Relaxed structures from a DFT study of Mn substituting for Ni at the coincidence interface of NiAl(110) with Ta-terminated WC-type TaN(0001)

They can include metastable forms and reference structures, such as a clean host or a free molecule. Learned potentials proposed many of the starting structures, and made any amorphous part.

A periodic cell (Al78MnN60Ni77Ta80, net moment 2.9 μB), relaxed in r2SCAN with the first 66 atoms held:
296
Lattice="-8.5906 8.0993 0 -5.7271 -12.149 0 -0.0582 0.4346 23.472" pbc="T T T"
Ni -6.718 -8.091 0.208
Ni -8.602 -3.862 0.227
Ni -9.191 -7.837 0.317
Ni -6.102 -4.305 0.259
Ni -3.56 -4.176 0.258
Ni -12.082 -3.805 0.308
Ni -11.728 -0.152 0.332
Ni -0.564 -0.095 0.284
Ni -8.913 0.208 0.302
Ni -9.167 4.173 0.252
Ni -5.968 4.305 0.345
Al -4.942 -9.923 0.364
Al -4.818 -6.424 0.356
Al -10.448 -5.653 0.384
Al -2.179 -2.166 0.442
Al -10.343 -2.115 0.378
Al -7.555 -1.764 0.414
Al -1.997 1.885 0.4
Al -10.459 2.085 0.374
Al -7.443 2.376 0.408
Al -7.668 6.096 0.378
Al -4.993 -2.033 0.492
Ni -3.462 -0.178 0.512
Ni -6.156 0.343 0.475
Al -4.598 2.141 0.517
Al -7.687 -6.005 0.758
N -4.347 -6.405 20.047
N -5.057 -9.253 20.054
N -7.192 -7.238 20.104
N -9.377 -5.212 20.108
N -6.496 -4.389 20.088
N -3.619 -3.574 20.053
N -11.529 -3.186 20.069
N -8.662 -2.391 20.101
N -5.774 -1.571 20.094
N -2.891 -0.736 20.09
N -10.801 -0.348 20.075
N -7.946 0.446 20.101
N -5.075 1.257 20.11
N -2.199 2.089 20.079
N -10.095 2.502 20.054
N -7.24 3.281 20.074
N -4.354 4.089 20.077
N -9.35 5.323 20.077
N -6.504 6.116 20.08
N -8.64 8.171 20.066
Ta -6.258 -10.439 21.516
Ta -8.389 -8.433 21.543
Ta -5.473 -7.631 21.539
Ta -10.57 -6.49 21.504
Ta -4.807 -4.744 21.475
Ta -12.706 -4.4 21.525
Ta -6.971 -2.798 21.55
Ta -4.045 -1.955 21.532
Ta -12.017 -1.556 21.528
Ta -1.183 -1.141 21.531
Ta -9.159 -0.771 21.541
Ta -11.3 1.288 21.519
Ta -8.502 2.066 21.524
Ta -5.632 2.887 21.543
Ta -10.563 4.123 21.522
Ta -7.689 4.861 21.549
Ta -7.681 -5.612 21.599
Ta -9.924 -3.611 21.555
Ta -6.274 0.002 21.598
Ta -3.388 0.92 21.597
Ni -11.927 -1.97 2.343
Ni -6.303 -10.106 2.407
Al -4.814 -8.113 2.396
Ni -3.377 -6.099 2.35
Ni -11.883 -5.936 2.371
Al -13.407 -3.986 2.356
Al -4.805 -4.047 2.411
Al -1.964 -4.037 2.375
Al -10.443 -3.919 2.398
Ni -8.962 -1.922 2.427
Al -1.956 -0.007 2.428
Al -10.433 0.059 2.375
Ni -9.016 2.127 2.378
Al -7.602 4.182 2.379
Ni -9.122 6.117 2.381
Al -7.697 -8.066 2.472
Ni -6.162 -6.065 2.534
Al -7.581 -3.961 2.462
Ni -3.458 -2.005 2.508
Ni -6.223 -1.922 2.538
Al -7.603 0.138 2.451
Al -4.802 0.076 2.518
Ni -6.148 2.148 2.494
Ni -3.336 2.056 2.527
Al -4.753 4.156 2.453
Ni -9.129 -5.985 2.576
Ni -3.364 -3.962 4.423
Ni -11.936 -3.947 4.376
Al -13.377 -1.955 4.393
Al -1.921 -1.968 4.444
Al -10.479 -1.949 4.407
Ni -11.909 0.054 4.392
Ni -0.492 0.05 4.413
Al -10.492 2.099 4.398
Ni -9.061 4.134 4.381
Al -7.624 6.151 4.396
Al -7.644 -10.061 4.488
Ni -9.092 -8.016 4.516
Ni -6.222 -8.026 4.454
Al -10.527 -5.985 4.508
Al -7.646 -6.008 4.519
Al -4.749 -6.023 4.465
Ni -9.05 -3.981 4.466
Ni -6.213 -4.012 4.482
Al -7.634 -1.951 4.516
Al -4.815 -1.954 4.532
Ni -9.045 0.081 4.458
Ni -6.218 0.095 4.537
Ni -3.362 0.051 4.514
Al -7.633 2.118 4.473
Al -4.771 2.099 4.534
Ni -6.187 4.114 4.451
Al -4.753 -8.014 6.431
Ni -3.333 -5.964 6.438
Al -13.373 -3.963 6.401
Ni -11.928 -1.946 6.405
Al -10.497 0.083 6.434
Al -10.48 4.131 6.43
Al -7.604 4.116 6.446
Ni -9.035 6.143 6.426
Ni -6.2 -10.031 6.45
Al -7.635 -8.01 6.514
Ni -11.942 -5.969 6.482
Ni -6.201 -6.005 6.52
Al -10.502 -3.977 6.455
Al -7.647 -3.972 6.536
Al -4.813 -3.958 6.46
Ni -9.079 -1.955 6.491
Ni -3.339 -1.952 6.489
Al -7.654 0.076 6.54
Al -1.903 0.081 6.463
Ni -9.074 2.115 6.475
Ni -3.329 2.114 6.528
Ni -9.084 -6.003 6.567
Ni -6.234 -1.93 6.575
Al -4.769 0.078 6.563
Ni -6.201 2.076 6.558
Al -4.788 4.123 6.552
Ni -11.992 -3.969 8.402
Ni -3.406 -3.935 8.371
Al -13.371 -1.919 8.434
Al -1.863 -1.93 8.447
Ni -11.904 0.051 8.428
Ni -0.472 0.065 8.428
Ni -8.984 4.108 8.426
Al -7.579 -9.981 8.535
Ni -6.134 -7.946 8.482
Al -4.741 -5.949 8.497
Ni -9.128 -3.992 8.549
Al -10.508 -1.992 8.473
Ni -9.152 0.053 8.526
Ni -3.234 0.112 8.546
Al -10.545 2.09 8.465
Al -7.612 6.125 8.476
Ni -9.031 -7.997 8.579
Al -10.555 -6.049 8.564
Al -7.622 -5.934 8.578
Ni -6.178 -3.913 8.576
Al -7.686 -1.95 8.586
Al -4.736 -1.88 8.556
Ni -6.223 0.074 8.616
Al -7.68 2.035 8.552
Al -4.711 2.086 8.588
Ni -6.241 4.036 8.598
Al -10.541 4.137 10.181
Al -13.513 -3.869 10.419
Ni -11.942 -2.122 10.393
Ni -6.111 -9.709 10.521
Al -4.569 -7.923 10.464
Al -10.765 -4.166 10.484
Al -10.57 -0.087 10.543
Al -7.463 -7.722 10.557
Ni -5.968 -5.805 10.598
Ni -3.453 -5.757 10.62
Al -7.687 -4.021 10.574
Al -4.727 -3.609 10.565
Al -4.637 -0.082 10.582
Al -7.815 0.218 10.59
Al -1.807 0.274 10.562
Ni -6.001 1.883 10.629
Al -7.642 3.704 10.615
Al -4.734 4.114 10.587
Ni -9.214 -5.94 10.712
Ni -9.158 -2.092 10.659
Ni -6.376 -1.769 10.65
Ni -2.905 -1.83 10.689
Ni -9.575 2.062 10.732
Ni -3.171 2.247 10.666
Mn -8.935 5.994 10.701
Ni -6.406 5.974 10.67
Ta -6.295 -10.512 12.844
Ta -11.996 -1.514 12.81
Ta -10.553 4.114 12.82
Ta -8.5 -8.457 12.914
Ta -5.639 -7.646 12.889
Ta -10.562 -6.409 12.903
Ta -7.686 -5.667 12.882
Ta -4.849 -4.871 12.916
Ta -12.646 -4.406 12.877
Ta -9.779 -3.572 12.89
Ta -6.98 -2.78 12.904
Ta -4.19 -1.991 12.871
Ta -1.272 -1.173 12.918
Ta -9.117 -0.724 12.905
Ta -6.28 0.062 12.904
Ta -3.436 0.856 12.895
Ta -11.253 1.287 12.871
Ta -8.332 2.085 12.892
Ta -5.572 2.909 12.918
Ta -7.677 4.961 12.961
N -5.083 -9.272 14.319
N -4.358 -6.441 14.345
N -9.35 -5.208 14.349
N -3.652 -3.593 14.321
N -11.489 -3.168 14.323
N -2.952 -0.766 14.346
N -10.795 -0.344 14.333
N -2.226 2.07 14.342
N -10.058 2.481 14.319
N -9.362 5.326 14.349
N -8.64 8.149 14.336
N -7.242 -7.247 14.364
N -6.507 -4.414 14.352
N -8.642 -2.362 14.357
N -5.803 -1.569 14.36
N -7.919 0.462 14.372
N -5.075 1.272 14.363
N -7.211 3.308 14.389
N -4.368 4.119 14.38
N -6.486 6.145 14.372
Ta -11.99 -1.562 15.743
Ta -10.56 4.105 15.744
Ta -6.263 -10.477 15.754
Ta -8.416 -8.453 15.782
Ta -5.55 -7.647 15.762
Ta -10.556 -6.415 15.786
Ta -7.697 -5.615 15.78
Ta -4.832 -4.808 15.766
Ta -12.702 -4.387 15.762
Ta -9.839 -3.582 15.77
Ta -6.98 -2.782 15.782
Ta -4.12 -1.973 15.767
Ta -1.257 -1.157 15.771
Ta -9.126 -0.75 15.777
Ta -6.264 0.056 15.787
Ta -3.404 0.862 15.779
Ta -11.274 1.271 15.755
Ta -8.41 2.085 15.777
Ta -5.549 2.893 15.792
Ta -7.696 4.921 15.792
N -5.067 -9.26 17.197
N -7.218 -7.233 17.221
N -4.354 -6.428 17.199
N -9.36 -5.207 17.224
N -6.507 -4.403 17.22
N -3.634 -3.585 17.2
N -11.51 -3.18 17.205
N -8.649 -2.375 17.223
N -5.785 -1.566 17.224
N -2.923 -0.752 17.217
N -10.797 -0.35 17.204
N -7.932 0.457 17.225
N -5.069 1.266 17.232
N -2.206 2.078 17.215
N -10.083 2.489 17.199
N -7.218 3.292 17.228
N -4.355 4.101 17.227
N -9.368 5.322 17.21
N -6.5 6.135 17.219
N -8.646 8.159 17.204
Ta -6.26 -10.467 18.644
Ta -5.545 -7.631 18.647
Ta -4.831 -4.797 18.637
Ta -12.705 -4.398 18.648
Ta -11.989 -1.561 18.642
Ta -11.275 1.275 18.64
Ta -10.556 4.114 18.638
Ta -8.408 -8.448 18.664
Ta -10.557 -6.427 18.66
Ta -7.694 -5.614 18.682
Ta -9.844 -3.591 18.664
Ta -6.982 -2.779 18.669
Ta -4.111 -1.959 18.657
Ta -1.247 -1.15 18.655
Ta -9.129 -0.759 18.663
Ta -6.262 0.05 18.68
Ta -3.397 0.868 18.675
Ta -8.415 2.075 18.657
Ta -5.549 2.88 18.672
Ta -7.696 4.916 18.66

A periodic cell (Al78MnN60Ni77Ta80, net moment 2.7 μB), relaxed in r2SCAN with the first 66 atoms held:
296
Lattice="-8.5906 8.0993 0 -5.7271 -12.149 0 -0.0582 0.4346 23.472" pbc="T T T"
Ni -6.718 -8.091 0.208
Ni -8.602 -3.862 0.227
Ni -9.191 -7.837 0.317
Ni -6.102 -4.305 0.259
Ni -3.56 -4.176 0.258
Ni -12.082 -3.805 0.308
Ni -11.728 -0.152 0.332
Ni -0.564 -0.095 0.284
Ni -8.913 0.208 0.302
Ni -9.167 4.173 0.252
Ni -5.968 4.305 0.345
Al -4.942 -9.923 0.364
Al -4.818 -6.424 0.356
Al -10.448 -5.653 0.384
Al -2.179 -2.166 0.442
Al -10.343 -2.115 0.378
Al -7.555 -1.764 0.414
Al -1.997 1.885 0.4
Al -10.459 2.085 0.374
Al -7.443 2.376 0.408
Al -7.668 6.096 0.378
Al -4.993 -2.033 0.492
Ni -3.462 -0.178 0.512
Ni -6.156 0.343 0.475
Al -4.598 2.141 0.517
Al -7.687 -6.005 0.758
N -4.347 -6.405 20.047
N -5.057 -9.253 20.054
N -7.192 -7.238 20.104
N -9.377 -5.212 20.108
N -6.496 -4.389 20.088
N -3.619 -3.574 20.053
N -11.529 -3.186 20.069
N -8.662 -2.391 20.101
N -5.774 -1.571 20.094
N -2.891 -0.736 20.09
N -10.801 -0.348 20.075
N -7.946 0.446 20.101
N -5.075 1.257 20.11
N -2.199 2.089 20.079
N -10.095 2.502 20.054
N -7.24 3.281 20.074
N -4.354 4.089 20.077
N -9.35 5.323 20.077
N -6.504 6.116 20.08
N -8.64 8.171 20.066
Ta -6.258 -10.439 21.516
Ta -8.389 -8.433 21.543
Ta -5.473 -7.631 21.539
Ta -10.57 -6.49 21.504
Ta -4.807 -4.744 21.475
Ta -12.706 -4.4 21.525
Ta -6.971 -2.798 21.55
Ta -4.045 -1.955 21.532
Ta -12.017 -1.556 21.528
Ta -1.183 -1.141 21.531
Ta -9.159 -0.771 21.541
Ta -11.3 1.288 21.519
Ta -8.502 2.066 21.524
Ta -5.632 2.887 21.543
Ta -10.563 4.123 21.522
Ta -7.689 4.861 21.549
Ta -7.681 -5.612 21.599
Ta -9.924 -3.611 21.555
Ta -6.274 0.002 21.598
Ta -3.388 0.92 21.597
Ni -3.381 -6.104 2.348
Ni -11.927 -1.971 2.34
Ni -6.307 -10.112 2.407
Al -4.821 -8.117 2.393
Ni -11.886 -5.938 2.377
Al -4.813 -4.054 2.412
Al -13.408 -3.989 2.358
Al -1.969 -4.041 2.371
Al -10.446 -3.923 2.403
Ni -8.964 -1.926 2.429
Al -1.96 -0.012 2.426
Al -10.433 0.054 2.371
Al -7.605 0.131 2.45
Ni -9.017 2.124 2.374
Al -7.604 4.181 2.377
Ni -9.124 6.114 2.381
Al -7.706 -8.072 2.472
Ni -6.171 -6.074 2.539
Al -7.592 -3.97 2.472
Ni -3.464 -2.012 2.508
Ni -6.23 -1.936 2.542
Al -4.812 0.067 2.517
Ni -3.344 2.046 2.525
Ni -6.153 2.144 2.493
Al -4.759 4.152 2.456
Ni -9.135 -5.991 2.583
Ni -11.939 -3.953 4.382
Ni -3.368 -3.969 4.418
Al -13.378 -1.963 4.386
Al -10.481 -1.96 4.41
Al -1.925 -1.974 4.444
Ni -11.906 0.044 4.379
Ni -0.501 0.046 4.412
Al -10.498 2.09 4.392
Ni -9.069 4.124 4.369
Al -7.634 6.145 4.403
Al -7.658 -10.067 4.483
Ni -9.108 -8.025 4.522
Ni -6.231 -8.037 4.455
Al -10.542 -5.995 4.524
Al -7.657 -6.018 4.527
Al -4.751 -6.031 4.462
Ni -9.064 -3.994 4.485
Ni -6.22 -4.022 4.491
Al -7.645 -1.965 4.526
Al -4.82 -1.964 4.536
Ni -3.374 0.04 4.506
Ni -9.05 0.075 4.454
Ni -6.23 0.081 4.54
Al -7.641 2.108 4.472
Al -4.785 2.09 4.534
Ni -6.201 4.107 4.452
Ni -6.204 -10.025 6.424
Al -4.744 -8.023 6.413
Ni -3.331 -5.975 6.437
Al -13.386 -3.976 6.397
Ni -11.928 -1.969 6.402
Al -10.504 0.061 6.433
Al -10.493 4.125 6.416
Al -7.63 4.103 6.442
Ni -9.053 6.141 6.443
Al -7.649 -8.014 6.514
Ni -11.976 -5.993 6.511
Ni -6.199 -6.015 6.517
Al -10.523 -4.001 6.482
Al -4.804 -3.967 6.46
Ni -9.099 -1.987 6.512
Ni -3.336 -1.953 6.495
Al -7.671 0.055 6.544
Al -1.917 0.082 6.454
Ni -9.092 2.094 6.467
Ni -3.349 2.12 6.529
Ni -9.099 -6.016 6.585
Al -7.656 -3.988 6.55
Ni -6.24 -1.946 6.58
Al -4.782 0.07 6.56
Ni -6.224 2.061 6.559
Al -4.809 4.112 6.557
Ni -6.109 -7.98 8.446
Ni -12.053 -4.016 8.427
Ni -3.384 -3.936 8.377
Al -13.365 -1.945 8.406
Ni -11.91 0.032 8.425
Ni -0.494 0.12 8.405
Ni -9.039 4.081 8.392
Al -7.607 -9.979 8.51
Al -4.736 -5.962 8.497
Al -10.541 -2.035 8.504
Al -1.853 -1.918 8.483
Ni -9.177 0.017 8.531
Ni -3.247 0.107 8.53
Al -10.556 2.068 8.477
Al -7.685 6.091 8.53
Ni -9.052 -7.987 8.611
Al -10.608 -6.067 8.568
Al -7.592 -5.956 8.57
Ni -9.14 -4.034 8.602
Ni -6.146 -3.918 8.56
Al -7.695 -1.968 8.588
Al -4.733 -1.882 8.559
Ni -6.24 0.064 8.616
Al -7.713 2.015 8.551
Al -4.736 2.078 8.583
Ni -6.292 4.017 8.588
Al -10.536 4.132 10.196
Ni -6.098 -9.824 10.442
Al -13.593 -4.036 10.444
Ni -12.041 -2.182 10.427
Al -4.591 -7.967 10.451
Al -7.394 -7.838 10.532
Al -10.816 -4.171 10.507
Al -1.848 0.267 10.542
Ni -6.016 -5.841 10.586
Ni -3.495 -5.775 10.639
Al -7.604 -3.975 10.571
Al -4.725 -3.618 10.567
Al -10.596 -0.137 10.55
Al -4.644 -0.068 10.578
Al -7.833 0.206 10.59
Ni -6.044 1.891 10.617
Al -7.72 3.718 10.595
Al -4.817 4.086 10.582
Mn -9.122 -5.974 10.707
Ni -9.165 -2.117 10.663
Ni -6.369 -1.762 10.651
Ni -2.91 -1.834 10.708
Ni -3.202 2.245 10.651
Ni -8.985 5.862 10.702
Ni -6.453 5.97 10.689
Ni -9.617 2.032 10.761
Ta -6.283 -10.517 12.821
Ta -11.98 -1.516 12.823
Ta -10.549 4.109 12.827
Ta -8.504 -8.444 12.899
Ta -5.611 -7.642 12.891
Ta -10.557 -6.405 12.897
Ta -7.67 -5.648 12.884
Ta -4.84 -4.866 12.925
Ta -12.639 -4.392 12.891
Ta -9.766 -3.581 12.891
Ta -6.969 -2.771 12.92
Ta -4.185 -1.989 12.872
Ta -1.244 -1.18 12.882
Ta -9.113 -0.727 12.908
Ta -6.277 0.065 12.901
Ta -3.424 0.859 12.893
Ta -11.249 1.278 12.88
Ta -8.33 2.085 12.888
Ta -5.573 2.895 12.921
Ta -7.67 4.969 12.95
N -5.073 -9.271 14.318
N -3.647 -3.59 14.322
N -11.48 -3.167 14.332
N -2.931 -0.767 14.331
N -10.787 -0.343 14.342
N -2.221 2.072 14.33
N -10.054 2.48 14.319
N -9.358 5.33 14.34
N -8.641 8.152 14.327
N -7.236 -7.248 14.359
N -4.35 -6.439 14.351
N -9.344 -5.206 14.352
N -6.498 -4.404 14.363
N -8.636 -2.361 14.365
N -5.794 -1.564 14.365
N -7.915 0.464 14.373
N -5.068 1.272 14.362
N -7.208 3.313 14.383
N -4.362 4.12 14.375
N -6.487 6.145 14.372
Ta -6.26 -10.475 15.746
Ta -11.985 -1.562 15.748
Ta -10.554 4.107 15.742
Ta -8.411 -8.453 15.775
Ta -5.547 -7.647 15.762
Ta -10.553 -6.415 15.785
Ta -7.692 -5.614 15.782
Ta -4.828 -4.806 15.77
Ta -12.699 -4.387 15.763
Ta -9.835 -3.581 15.774
Ta -6.975 -2.779 15.787
Ta -4.112 -1.97 15.766
Ta -1.252 -1.155 15.76
Ta -9.121 -0.749 15.78
Ta -6.258 0.058 15.788
Ta -3.397 0.863 15.774
Ta -11.268 1.272 15.759
Ta -8.406 2.087 15.776
Ta -5.544 2.895 15.79
Ta -7.692 4.923 15.787
N -5.066 -9.26 17.197
N -7.216 -7.233 17.22
N -4.351 -6.427 17.201
N -9.357 -5.208 17.225
N -6.503 -4.402 17.222
N -3.63 -3.584 17.2
N -11.507 -3.18 17.208
N -8.646 -2.374 17.226
N -5.78 -1.563 17.226
N -2.918 -0.75 17.214
N -10.794 -0.349 17.207
N -7.928 0.459 17.226
N -5.064 1.267 17.23
N -2.202 2.078 17.211
N -10.079 2.491 17.2
N -7.215 3.294 17.226
N -4.351 4.101 17.225
N -9.366 5.324 17.206
N -6.498 6.135 17.218
N -8.645 8.16 17.2
Ta -6.259 -10.467 18.642
Ta -5.544 -7.631 18.647
Ta -4.829 -4.797 18.638
Ta -12.704 -4.398 18.648
Ta -11.988 -1.561 18.643
Ta -11.273 1.276 18.641
Ta -10.554 4.115 18.637
Ta -8.407 -8.448 18.662
Ta -10.556 -6.427 18.659
Ta -7.692 -5.614 18.682
Ta -9.842 -3.592 18.666
Ta -6.98 -2.778 18.671
Ta -4.108 -1.958 18.657
Ta -1.246 -1.15 18.652
Ta -9.127 -0.758 18.664
Ta -6.26 0.051 18.681
Ta -3.395 0.868 18.673
Ta -8.413 2.076 18.657
Ta -5.547 2.88 18.671
Ta -7.695 4.916 18.659

A periodic cell (Al78MnN60Ni77Ta80, net moment 2.9 μB), relaxed in r2SCAN with the first 66 atoms held:
296
Lattice="-8.5906 8.0993 0 -5.7271 -12.149 0 -0.0582 0.4346 23.472" pbc="T T T"
Ni -6.718 -8.091 0.208
Ni -8.602 -3.862 0.227
Ni -9.191 -7.837 0.317
Ni -6.102 -4.305 0.259
Ni -3.56 -4.176 0.258
Ni -12.082 -3.805 0.308
Ni -11.728 -0.152 0.332
Ni -0.564 -0.095 0.284
Ni -8.913 0.208 0.302
Ni -9.167 4.173 0.252
Ni -5.968 4.305 0.345
Al -4.942 -9.923 0.364
Al -4.818 -6.424 0.356
Al -10.448 -5.653 0.384
Al -2.179 -2.166 0.442
Al -10.343 -2.115 0.378
Al -7.555 -1.764 0.414
Al -1.997 1.885 0.4
Al -10.459 2.085 0.374
Al -7.443 2.376 0.408
Al -7.668 6.096 0.378
Al -4.993 -2.033 0.492
Ni -3.462 -0.178 0.512
Ni -6.156 0.343 0.475
Al -4.598 2.141 0.517
Al -7.687 -6.005 0.758
N -4.347 -6.405 20.047
N -5.057 -9.253 20.054
N -7.192 -7.238 20.104
N -9.377 -5.212 20.108
N -6.496 -4.389 20.088
N -3.619 -3.574 20.053
N -11.529 -3.186 20.069
N -8.662 -2.391 20.101
N -5.774 -1.571 20.094
N -2.891 -0.736 20.09
N -10.801 -0.348 20.075
N -7.946 0.446 20.101
N -5.075 1.257 20.11
N -2.199 2.089 20.079
N -10.095 2.502 20.054
N -7.24 3.281 20.074
N -4.354 4.089 20.077
N -9.35 5.323 20.077
N -6.504 6.116 20.08
N -8.64 8.171 20.066
Ta -6.258 -10.439 21.516
Ta -8.389 -8.433 21.543
Ta -5.473 -7.631 21.539
Ta -10.57 -6.49 21.504
Ta -4.807 -4.744 21.475
Ta -12.706 -4.4 21.525
Ta -6.971 -2.798 21.55
Ta -4.045 -1.955 21.532
Ta -12.017 -1.556 21.528
Ta -1.183 -1.141 21.531
Ta -9.159 -0.771 21.541
Ta -11.3 1.288 21.519
Ta -8.502 2.066 21.524
Ta -5.632 2.887 21.543
Ta -10.563 4.123 21.522
Ta -7.689 4.861 21.549
Ta -7.681 -5.612 21.599
Ta -9.924 -3.611 21.555
Ta -6.274 0.002 21.598
Ta -3.388 0.92 21.597
Ni -3.38 -6.106 2.346
Ni -11.929 -1.974 2.34
Ni -6.305 -10.115 2.41
Al -4.819 -8.12 2.392
Ni -11.889 -5.945 2.374
Al -4.814 -4.055 2.413
Al -13.409 -3.993 2.358
Al -1.971 -4.042 2.373
Al -10.452 -3.926 2.4
Ni -8.968 -1.932 2.43
Al -1.959 -0.015 2.431
Al -10.435 0.051 2.372
Al -7.609 0.126 2.45
Ni -9.019 2.12 2.373
Al -7.61 4.177 2.376
Ni -9.125 6.112 2.383
Al -7.707 -8.078 2.466
Ni -6.169 -6.077 2.532
Al -7.595 -3.973 2.469
Ni -3.464 -2.014 2.513
Ni -6.233 -1.941 2.542
Al -4.814 0.061 2.518
Ni -3.345 2.041 2.524
Ni -6.158 2.139 2.49
Al -4.763 4.145 2.45
Ni -9.145 -5.996 2.572
Ni -6.231 -8.048 4.447
Ni -11.941 -3.963 4.381
Ni -3.371 -3.977 4.428
Al -13.373 -1.97 4.392
Al -10.489 -1.966 4.414
Ni -11.908 0.04 4.38
Ni -0.492 0.037 4.421
Al -10.499 2.086 4.39
Ni -9.071 4.119 4.374
Ni -6.204 4.099 4.443
Al -7.634 6.137 4.405
Al -7.655 -10.081 4.481
Ni -9.114 -8.039 4.507
Al -10.547 -6.005 4.516
Al -7.667 -6.029 4.507
Al -4.756 -6.039 4.455
Ni -9.074 -4.003 4.475
Ni -6.229 -4.031 4.489
Al -7.654 -1.974 4.524
Al -4.827 -1.974 4.537
Al -1.928 -1.981 4.451
Ni -3.378 0.035 4.512
Ni -9.057 0.065 4.459
Ni -6.239 0.069 4.539
Al -7.645 2.1 4.468
Al -4.793 2.077 4.526
Ni -6.195 -10.051 6.426
Al -4.753 -8.039 6.414
Ni -3.338 -5.979 6.419
Al -13.37 -3.989 6.412
Ni -11.925 -1.968 6.429
Al -10.511 0.06 6.438
Al -10.502 4.12 6.433
Al -7.619 4.094 6.438
Ni -9.046 6.129 6.444
Al -7.658 -8.041 6.49
Ni -11.966 -6.008 6.512
Ni -6.228 -6.037 6.486
Al -10.525 -4.009 6.479
Al -7.671 -4 6.542
Al -4.822 -3.979 6.463
Ni -9.11 -1.983 6.508
Ni -3.351 -1.973 6.504
Al -7.68 0.047 6.548
Al -1.918 0.06 6.455
Ni -9.089 2.092 6.461
Ni -3.362 2.086 6.507
Al -4.811 4.094 6.544
Ni -9.104 -6.033 6.563
Ni -6.259 -1.961 6.579
Al -4.795 0.051 6.558
Ni -6.229 2.045 6.554
Ni -6.155 -8.02 8.433
Al -4.793 -5.996 8.43
Ni -3.439 -3.957 8.419
Al -13.344 -1.974 8.436
Ni -11.924 0.066 8.434
Ni -0.49 0.102 8.405
Al -10.548 2.078 8.446
Ni -9.009 4.08 8.384
Al -7.628 -10.019 8.482
Ni -12.015 -4.051 8.453
Al -10.552 -2.039 8.524
Al -1.856 -1.935 8.474
Ni -9.187 0.011 8.544
Ni -3.264 0.075 8.526
Al -7.708 2.011 8.55
Al -7.669 6.078 8.53
Ni -9.052 -8.034 8.559
Al -10.567 -6.095 8.568
Al -7.632 -5.98 8.563
Ni -9.146 -4.033 8.57
Ni -6.19 -3.944 8.566
Al -7.713 -1.978 8.592
Al -4.762 -1.898 8.557
Ni -6.252 0.053 8.618
Al -4.739 2.058 8.579
Ni -6.261 4.008 8.598
Al -10.506 4.145 10.179
Ni -6.173 -9.889 10.401
Al -4.645 -8.119 10.431
Al -13.59 -4.068 10.44
Al -7.435 -7.843 10.521
Al -10.739 -4.301 10.529
Ni -11.985 -2.301 10.513
Al -1.859 0.226 10.536
Ni -6.035 -5.864 10.554
Al -7.686 -4.011 10.578
Al -4.809 -3.582 10.594
Al -10.628 -0.145 10.57
Al -4.652 -0.087 10.58
Al -7.845 0.224 10.597
Ni -6.026 1.888 10.621
Ni -3.206 2.219 10.647
Al -7.706 3.706 10.595
Al -4.742 4.117 10.577
Ni -9.051 -6.016 10.689
Mn -3.534 -5.841 10.664
Ni -9.185 -2.114 10.668
Ni -2.928 -1.864 10.693
Ni -6.411 -1.747 10.657
Ni -9.618 2.03 10.734
Ni -8.998 5.864 10.698
Ni -6.479 5.925 10.698
Ta -6.273 -10.515 12.81
Ta -10.549 4.106 12.821
Ta -8.494 -8.448 12.899
Ta -5.599 -7.624 12.879
Ta -10.549 -6.403 12.892
Ta -7.669 -5.656 12.887
Ta -4.845 -4.865 12.937
Ta -12.634 -4.388 12.886
Ta -9.773 -3.556 12.898
Ta -6.976 -2.775 12.912
Ta -4.186 -1.978 12.877
Ta -11.975 -1.51 12.853
Ta -1.241 -1.181 12.88
Ta -9.111 -0.726 12.915
Ta -6.277 0.069 12.903
Ta -3.423 0.862 12.89
Ta -11.242 1.262 12.915
Ta -8.332 2.086 12.884
Ta -5.568 2.914 12.907
Ta -7.665 4.973 12.947
N -5.071 -9.266 14.322
N -9.342 -5.202 14.349
N -3.642 -3.589 14.322
N -11.48 -3.163 14.336
N -2.931 -0.765 14.329
N -2.216 2.072 14.328
N -10.049 2.486 14.329
N -9.357 5.33 14.337
N -8.637 8.154 14.323
N -7.229 -7.244 14.358
N -4.345 -6.437 14.358
N -6.505 -4.407 14.363
N -8.635 -2.359 14.369
N -5.795 -1.563 14.363
N -10.779 -0.352 14.365
N -7.911 0.466 14.375
N -5.066 1.277 14.356
N -7.205 3.316 14.378
N -4.36 4.126 14.369
N -6.475 6.145 14.364
Ta -6.259 -10.474 15.744
Ta -10.552 4.11 15.743
Ta -8.408 -8.451 15.774
Ta -5.546 -7.646 15.763
Ta -10.55 -6.413 15.781
Ta -7.691 -5.614 15.781
Ta -4.827 -4.805 15.775
Ta -12.697 -4.387 15.762
Ta -9.833 -3.581 15.776
Ta -6.973 -2.779 15.787
Ta -4.111 -1.969 15.765
Ta -11.985 -1.561 15.757
Ta -1.25 -1.154 15.759
Ta -9.117 -0.748 15.786
Ta -6.256 0.06 15.787
Ta -3.396 0.865 15.772
Ta -11.265 1.274 15.771
Ta -8.403 2.09 15.777
Ta -5.542 2.897 15.786
Ta -7.689 4.925 15.785
N -5.067 -9.259 17.199
N -7.215 -7.233 17.22
N -4.35 -6.426 17.205
N -9.356 -5.207 17.225
N -6.503 -4.401 17.223
N -3.628 -3.582 17.202
N -11.507 -3.181 17.21
N -8.644 -2.374 17.227
N -5.779 -1.562 17.225
N -2.916 -0.749 17.212
N -10.791 -0.349 17.214
N -7.926 0.461 17.227
N -5.062 1.269 17.229
N -2.201 2.079 17.21
N -10.076 2.493 17.203
N -7.213 3.295 17.224
N -4.35 4.102 17.223
N -9.363 5.326 17.205
N -6.496 6.136 17.216
N -8.643 8.161 17.199
Ta -6.258 -10.466 18.641
Ta -5.544 -7.631 18.648
Ta -4.828 -4.796 18.639
Ta -12.703 -4.398 18.648
Ta -11.988 -1.561 18.646
Ta -11.272 1.277 18.644
Ta -10.553 4.117 18.638
Ta -8.406 -8.448 18.662
Ta -10.555 -6.427 18.659
Ta -7.692 -5.614 18.683
Ta -9.841 -3.592 18.666
Ta -6.979 -2.778 18.671
Ta -4.107 -1.957 18.657
Ta -1.245 -1.149 18.651
Ta -9.125 -0.758 18.666
Ta -6.258 0.052 18.68
Ta -3.394 0.869 18.672
Ta -8.411 2.077 18.657
Ta -5.546 2.881 18.669
Ta -7.694 4.917 18.658
